compound, case, method, harmonic vibrational frequency (intensity-weighted average) [1/cm], 0→1 transition wavenumber (Morse oscillator estimate) [1/cm], harmonic band position after H → D exchange [1/cm]
"Si(100)-(2×1) with coadsorbed NH₂ and H (one pair per dimer, all NH₂ along one edge of the dimer row)", "band of the antisymmetric N-H stretch of NH2 bonded to Si (4 modes per cell), cell area 1.2 nm²", r2SCAN+rVV10, 3567, 3408, 2628